- Hg0.5Cd0.5S/magnesium selenide heterostructure grown on InP(001): HSE06 with spin–orbit coupling electron barrier from the first layer into the second 1.796 eV, hole barrier from the first layer into the second 0.567 eV, calculated first layer's gap 1.161 eV, calculated second layer's gap 3.524 eV
- Al0.8125Ga0.1875P/Al0.875Ga0.125P0.875Sb0.125 heterostructure grown on Al0.1875Ga0.8125P(001): HSE06 with spin–orbit coupling electron barrier from the first layer into the second -0.095 eV, hole barrier from the first layer into the second -0.559 eV, calculated first layer's gap 2.217 eV, calculated second layer's gap 1.563 eV